Simulation summary

gas-phase electron-impact dissociative ionization La(SH)2 + e⁻ → SH⁺ + La(SH) + 2e⁻
functional: ωB97M-V//ωB97X-D3(BJ)
remark: not checked against measurements; spin-contaminated
0 K thermochemical limit for the reaction: 14.10 eV

bare, unpassivated (0001) surface of the α polymorph of Al2O3, surface Al atom (bonded to 5 O; 1.5 Å below the adsorbate-free surface's top heavy atom) beside reacted SiMe3(OMe) (split into C3H9OSi (on Al and O) and CH3 (on Al)), adsorbed at a surface density of 0.73 × 10¹⁴ per cm²
functional: r2SCAN ΔSCF on r2SCAN+rVV10 geometries
remark: its lab check passed, but had no case like this; other products may be lower
XPS chemical shift of Al 2p3/2 from the substrate component: 0.22 eV
initial-state contribution to the Al 2p3/2 core-level shift relative to the substrate peak: 0.10 eV
final-state (screening) contribution to the Al 2p3/2 binding energy shift from the substrate line: 0.12 eV

Cu2O(100) with 5.6 bridging OH per nm² (a model of copper's native oxide), reaction CoCp(CO)2 → Co(C5H5)(CO)* + CO (CoCp(CO)2 = dicarbonyl(cyclopentadienyl)cobalt), 1.43 nm² cell, gas at 10 Pa
functional: transition-state theory on rev-vdW-DF2//r2SCAN+rVV10
remark: this method missed its lab check on sticking probabilities; a structure isn't fully relaxed
log10 of the net rate per site in s⁻¹ at 150 °C, ignoring competing reactions: -11.0
log10 of the net rate per site in s⁻¹ at 250 °C, ignoring competing reactions: -8.5
log10 of the net rate per site in s⁻¹ at 350 °C, ignoring competing reactions: -6.9
log10 of the net rate per site in s⁻¹ at 450 °C, ignoring competing reactions: -5.9

XeF2 on a Si(100)-(2×1) slab whose dimer atoms each carry one H, molecular adsorption, coverage 0.85 nm⁻²
functional: r2SCAN+rVV10
remark: at best metastable, as a reacted form is lower in r2SCAN+rVV10
energy cost of deforming the surface to its adsorbed geometry: 0.00 eV
E(adsorbate in adsorbed geometry) − E(relaxed free adsorbate): 0.00 eV
interaction energy of adsorbate and substrate frozen in their adsorbed geometries: -0.24 eV
nonlocal correlation contribution to the adsorption energy (dispersion): -0.17 eV
change in zero-point energy upon adsorption: 0.01 eV
ω_max of the adsorbate (harmonic): 535 cm^-1

SiC adsorbed on the Ru(10-15) surface
functional: RPBE//rev-vdW-DF2
remark: the same calculation in rev-vdW-DF2 missed its lab check
reaction energy to form it from the gases CH4, SiH4 and H2: 0.43 eV

elementary step CCHCHCHCO* → CCHCHCHC* + O* on O-covered Rh(111) with 7.9 preadsorbed O atoms per nm², slab cell with a surface area of 1.01 nm²
functional: rev-vdW-DF2
remark: not checked against measurements; the layer rearranges into a higher form than its reference, and a lower one may exist; the search may have missed a lower arrangement of the layer
energy change of the surface reaction, each species adsorbed on its own: 0.71 eV

4H-silicon carbide, Rh dopant on a Si site (Rh_Si), hexagonal Si site, spin moment 1 μB in charge state 0 and 2 μB in charge state -1
functional: HISS
remark: such values missed their lab check
Eem for electron capture at q = 0 (vertical, if radiative): 0.96 eV
vertical photoionization energy for electron emission from charge state -1: 1.67 eV
vertical transition energy for radiative hole capture, initial charge state -1: 2.01 eV
E_opt (vertical), hole photoionization to the valence band from charge 0: 2.73 eV

amorphous In-Zn mixed oxide with a molar In-to-Zn ratio of 1:3, O atom (bonded to 1 In and 2 Zn; to 2 In and 2 Zn without the defect; 2.83 Å from the defect) at an O vacancy (charge +2; the missing O was bonded to 4 Zn; nearest metals Zn at 2.4 Å, Zn at 2.5 Å, Zn at 2.6 Å, Zn at 2.6 Å and Zn at 3.3 Å)
functional: HSE06 on r2SCAN geometries
remark: such values missed their lab check; a learned potential made the glass; includes a lasting rearrangement of the glass
nuclear quadrupole coupling constant C_Q of ¹⁷O: 3.70 MHz

atomic Si adsorbed on Al/Ir-terminated IrAl(110)
functional: rev-vdW-DF2
remark: this method missed its lab check
formation energy (reference species: SiH4(g), H2(g)): -0.89 eV

elementary step CH3N* → CH2N* + H* on β-Mo2N(001) (Mo/N termination)
functional: harmonic transition-state theory on r2SCAN+rVV10//rev-vdW-DF2
remark: the same calculation in rev-vdW-DF2 missed its lab check on barriers
200 °C forward rate constant, log10(k/s⁻¹): 8.9
300 °C forward rate constant, log10(k/s⁻¹): 9.4
400 °C forward rate constant, log10(k/s⁻¹): 9.8
300 °C reverse rate constant per site at unit coverages, log10(k/s⁻¹): 6.8

a-InGaZnO4 (cooling rate 270 K/ps), Ga atom (with a share of the trapped electrons; neighbours O at 1.89, 1.93 and 1.98 Å; nearest metal Zn at 2.56 Å; 1.68 Å from the defect) at an O vacancy (charge 0; the missing O was bonded to 1 In, 1 Ga and 2 Zn; nearest metals Zn at 1.7 Å, Zn at 1.7 Å, Ga at 1.7 Å, In at 2.4 Å and In at 3.4 Å)
functional: HSE06 on r2SCAN geometries
remark: such values missed their lab check; a learned potential made the glass; includes a lasting rearrangement of the glass
⁷¹Ga quadrupole coupling constant (C_Q): 34.3 MHz
ηQ: 0.29

amorphous SiO2 with a surface OH density of 4.1 nm⁻², N atom (in C4H12N2Sn; bonded to 2 C and Sn) of the adsorbed product of the step O-H* + O-Sn(NMe2)3* → (O)2Sn(NMe2)2* + HNMe2 (earlier: Sn(NMe2)4 binds at O-H and loses NMe2 as HNMe2), adsorbed at a surface density of 0.69 × 10¹⁴ per cm²
functional: r2SCAN+rVV10
remark: one small patch, and a learned potential made the glass; the surface is metastable, as it has a lower form; the product may have lower forms
d(N–C): 1.46 Å
d(N–Sn): 2.02 Å
vertical distance above the highest heavy atom of the adsorbate-free surface: 2.3 Å

reaction Co(acac)* → Co(CH3C(O)CHC(CH2)O)* + H* on Co(0001), acac: acetylacetonate
functional: r2SCAN+rVV10//rev-vdW-DF2
remark: this method puts whole depositions too far uphill
energy change of the surface reaction, each species adsorbed on its own: -0.47 eV

dissociative attachment process e + RhH(CO) → H + Rh(CO)⁻ in the gas phase
functional: ωB97M-V//ωB97X-D3(BJ)
remark: not checked against measurements; unsure, as CCSD(T) disagrees
0 K thermochemical limit for the reaction: 1.79 eV

gaseous B(SiH3)2⁻, triplet, anion of: bis(silyl)boron
functional: PBE0-D3(BJ)//ωB97X-D3(BJ)
remark: the singlet is spin-contaminated, so the true gap is probably about twice this
singlet–triplet electronic energy gap (ES − ET): 0.25 eV

CsCl-type MgAu, after r2SCAN structural relaxation
functional: hybrid DFT (HSE06)
ρ₀ × λ, isotropic constant electron mean free path: 8.83 ×10⁻¹⁶ Ω m²

hydroxylated (-111) surface of monoclinic ZrO2 with 4.5 bridging OH groups per nm², C atom (in C9H17N2Zr; bonded to 3 H and N; one of 4 alike) of the adsorbed product of the step O-H* + ZrCp(NMe2)3 → O-Zr(C5H5)(NMe2)2* + HNMe2, adsorbed at a surface density of 0.75 × 10¹⁴ per cm²
functional: r2SCAN on r2SCAN+rVV10 geometries
remark: the product may have lower forms
atoms-in-molecules (AIM) charge on C in the ground state: 0.37 e
C Bader charge (core-hole state, incl. hole charge): -0.76 e
gain in QTAIM electron population of the adsorbate due to the core hole (exaggerates the charge transfer): 0.16
initial-state C 1s CLS range over like atoms (max − min): 0.25 eV

reaction MoCp2* → Mo(Cp)* + (Cp)* on Si-terminated tetragonal MoSi2(112)
functional: r2SCAN+rVV10//rev-vdW-DF2
remark: the same calculation in rev-vdW-DF2 missed its lab check; the saddle is mainly another motion than the bond's breaking
activation barrier relative to the adsorbed reactant: 0.41 eV

cassiterite (tin dioxide), N dopant on an O site (N_O), charge -1, atom: O with 3 Sn at 2.01 to 2.10 Å, 2.7 Å from the defect
functional: DFT (r2SCAN)
QTAIM atomic charge of O in the ground state: -1.30 e
Bader charge difference Δq of O (defective minus pristine crystal): -0.01 e

bare GaN(10-10) surface, In atom (in CH3In; bonded to C, and to N and Ga of the surface) of reacted InMe3 (split into CH3In (on Ga and N), CH3 (on N) and CH3 (on Ga)), adsorbed at a surface density of 1.01 × 10¹⁴ per cm²
functional: PBEsol ΔSCF on r2SCAN+rVV10 geometries
remark: not checked against measurements; other products may be lower
In 3d5/2 binding energy shift relative to In bonded to 3 C in gas-phase trimethylindium: -0.62 eV

amorphous In-Ga-Zn oxide (In:Ga:Zn = 1:4:1), O atom (neighbours Ga at 1.87 Å (which has 4 O), Ga at 1.87 Å (3 O), Ga at 2.13 Å (5 O), In at 2.56 Å (6 O); 2.9 Å from the defect) at an O vacancy (charge +1; the missing O was bonded to 3 Ga and 1 Zn; nearest metals Ga at 1.7 Å, Ga at 2.0 Å, Ga at 2.4 Å, Zn at 2.6 Å and Ga at 3.6 Å)
functional: LAK on r2SCAN geometries
remark: a learned potential made the glass; this form is never the stable one in HSE06
local s spin magnetization inside the PAW sphere: 0.004 electrons
spin-up minus spin-down p occupancy of the atom's PAW sphere: 0.056 electrons

gaseous TaCl5(SMe2), name: pentachloro(dimethyl sulfide)tantalum
functional: ωB97M-V//ωB97X-D3(BJ)
weight of S-centered 3p orbitals in the vertical-ionization hole orbital: 66 %
weight of Cl-centered 3p orbitals in the vertical-ionization hole orbital: 21 %
weight of H-centered 1s orbitals in the vertical-ionization hole orbital: 8 %
rms radius of the hole orbital for vertical ionization: 2.1 Å

aqueous half-reaction [MoO2Cl(OH)(H2O)2] + H⁺ + e⁻ ⇌ [MoOCl(OH)2(H2O)2]
functional: r2SCAN-D4/SMD//B3LYP-D4 with no outer waters
remark: the same calculation in ωB97M-V/SMD missed its lab check; the method's mean absolute error on like measurements is 0.26 V
standard reduction potential vs. SHE: -0.04 V

regular In–O bond near the interface between amorphous InGaZnO4 and amorphous Al2O3 on top of it, 2.0 Å into the amorphous InGaZnO4 from interface 1, total charge 0, reaction: In-O + NH3 → In-NH2 + H-O
functional: RPBE
remark: one path at one site in one model; the bonds that change differ from those named; an end point may not be fully relaxed; not checked against measurements
IS energy referenced to the separated reactants, neutral site and gas-phase NH3: 1.13 eV